We ran PBEsol on r²SCAN geometries on Mn impurity in HfN (hafnium nitride) [Fm-3m] (chemical-potential range limited by precipitation of the pure elements or by vacancies forming spontaneously, without other compounds as competing phases) (remark: the same calculation in r2SCAN missed its lab check) and found that its equilibrium activation energy of diffusion by Hf vacancies, from its most stable site (Hf-rich) is 5.31 eV, its equilibrium activation energy of diffusion by N vacancies, from its most stable site (Hf-rich) is 3.73 eV, its equilibrium activation energy of diffusion by Hf vacancies, from its most stable site (N-rich) is 3.41 eV and its equilibrium activation energy of diffusion by N vacancies, from its most stable site (N-rich) is 9.42 eV.